Computed values

Within harmonic transition-state theory on rev-vdW-DF2, the reaction Ta(CH3)Cl2* → TaCl2* + CH3* on Si-terminated TaSi2(10-12) (remark: this method missed its lab check on barriers) is found to have a log10 of the backward rate constant in s⁻¹ (300 °C, per site at unit coverages) of 4.4. the reaction AlHI* → AlI* + H* on Al/Rh-terminated RhAl(110) was studied in harmonic transition-state theory on rev-vdW-DF2 (remark: this method missed its lab check on barriers), where its log10 of the backward rate constant in s⁻¹ (300 °C, per site at unit coverages) equals 11.9. SiH₃I(ads) → SiH₂I(ads) + H(ads) on NiSi(111) with mixed Ni/Si termination was studied in harmonic transition-state theory on RPBE//rev-vdW-DF2 (remark: DFT didn't follow the whole path), where its log10 of the backward rate constant in s⁻¹ (300 °C, per site at unit coverages) equals -0.2 and its log10 of the reaction probability per collision from the gas (300 °C) equals -7.5. the reaction SiH4* → SiH3* + H* on Mo(110) precovered with 7.1 F per nm² (1.12 nm² cell) was studied in harmonic transition-state theory on optB88-vdW//rev-vdW-DF2 (remark: the same calculation in rev-vdW-DF2 missed its lab check on clean surfaces' barriers; the layer rearranges into a higher form than its reference, and a lower one may exist; an adsorbed state may be short-lived), where its log10 of the backward rate constant in s⁻¹ (300 °C, per site at unit coverages) equals 11.0. Within harmonic transition-state theory on rev-vdW-DF2, the reaction cyclo[CCHCHCHCH]* → CHCHCHCHC* on Ru/Si-terminated CsCl-type RuSi(110) (remark: this method missed its lab check on barriers; the surface itself rearranges) is found to have a log10 of the backward rate constant in s⁻¹ (300 °C) of 3.7. breakdown of Al(CH₃)₃Cl already adsorbed on Al/Sc-terminated Al₃Sc(111) into Al(CH₃)₂Cl* and CH₃* was studied in harmonic transition-state theory on RPBE//rev-vdW-DF2, where its log10 of the backward rate constant in s⁻¹ (300 °C, per site at unit coverages) equals 3.7. Within harmonic transition-state theory on rev-vdW-DF2, the reaction Al(CH2CHCH2)I2* → Al(CH2CHCH2)I* + I* on Al/Ni-terminated NiAl(110) (remark: this method missed its lab check on barriers) is found to have a log10 of the backward rate constant in s⁻¹ (300 °C, per site at unit coverages) of 10.4 and a log10 of the reaction probability per collision from the gas (300 °C) of 0.0. Within harmonic transition-state theory on r2SCAN+rVV10//rev-vdW-DF2, SiN(CH₃)₂* + H* → HN(CH₃)₂* + Si* on the Ni-terminated δ-Ni₂Si(100) surface (b < a < c) (remark: the same calculation in rev-vdW-DF2 missed its lab check on barriers; the surface itself rearranges) is found to have a log10 of the backward rate constant in s⁻¹ (300 °C, per site at unit coverages) of -1.7. the reaction IrCp(CO)2* + H* → Ir(CO)2* + CpH* on Ir(211) was studied in harmonic transition-state theory on rev-vdW-DF2 (remark: this method missed its lab check on barriers; the saddle is only one stage's, and another may be higher; DFT didn't follow the whole path), where its log10 of the backward rate constant in s⁻¹ (300 °C, per site at unit coverages) equals 0.3. CH₃C(O)CHCCH₂* -> CH₃CCHCCH₂* + O* on PtSi(011) with Si termination, in the b < a < c setting was studied in harmonic transition-state theory on optB88-vdW//rev-vdW-DF2 (remark: the same calculation in rev-vdW-DF2 missed its lab check on barriers; the surface itself rearranges), where its log10 of the backward rate constant in s⁻¹ (300 °C, per site at unit coverages) equals -1.1. Within harmonic transition-state theory on r2SCAN+rVV10//rev-vdW-DF2, the reaction Ru(cyclo[C(CHCH3)CHCHCHCH])* → Ru* + cyclo[C(CHCH3)CHCHCHCH]* on Al-terminated RuAl(100) precovered with 7.4 Al per nm² (slab area 1.07 × 10⁻¹⁴ cm² per cell) (remark: the same calculation in rev-vdW-DF2 missed its lab check on clean surfaces' barriers; an adsorbed state may be short-lived; a lower path, on which other bonds change too, may exist; only an estimate, as no saddle converged) is found to have a log10 of the backward rate constant in s⁻¹ (300 °C, per site at unit coverages) of 4.0. the fragmentation of adsorbed SiI₃N(CH₃)₂ into N(CH₃)₂ and SiI₃ adspecies on Si-terminated Mo₃Si(110) was studied in harmonic transition-state theory on rev-vdW-DF2 (remark: this method missed its lab check on barriers), where its log10 of the backward rate constant in s⁻¹ (300 °C, per site at unit coverages) equals -0.4 and its log10 of the reaction probability per collision from the gas (300 °C) equals 0.0. the surface reaction AlH(CH₃)₂I_ads + Cu_ads → Al(CH₃)₂I_ads + CuH_ads on Al-terminated θ-CuAl₂(001) was studied in harmonic transition-state theory on RPBE//rev-vdW-DF2 (remark: only an estimate, as no saddle converged), where its log10 of the backward rate constant in s⁻¹ (300 °C, per site at unit coverages) equals 2.1. Within harmonic transition-state theory on RPBE//rev-vdW-DF2, the reaction Al(CH3)2F* → Al(CH3)2* + F* on Ru(0001) (remark: only an estimate, as no saddle converged; a reactant or product has no intact minimum) is found to have a log10 of the backward rate constant in s⁻¹ (300 °C, per site at unit coverages) of 11.8. CN(ads) → C(ads) + N(ads) on Rh(111) covered with 4.0 C atoms nm⁻² (slab area 1.01 × 10⁻¹⁴ cm² per cell) was studied in harmonic transition-state theory on r2SCAN+rVV10//rev-vdW-DF2 (remark: the same calculation in rev-vdW-DF2 missed its lab check on clean surfaces' barriers; the slab's lower magnetic state isn't used), where its log10 of the backward rate constant in s⁻¹ (300 °C, per site at unit coverages) equals -1.3. AlH₂(ads) → AlH(ads) + H(ads) on IrAl(110) with mixed Al/Ir termination was studied in harmonic transition-state theory on r2SCAN+rVV10//rev-vdW-DF2 (remark: the same calculation in rev-vdW-DF2 missed its lab check on barriers), where its log10 of the backward rate constant in s⁻¹ (300 °C, per site at unit coverages) equals 11.2.